According to r2SCAN, AsBa₂InSn (space group P2₁/m) has a mean distance from In to its nearest neighbour of 2.583 Å.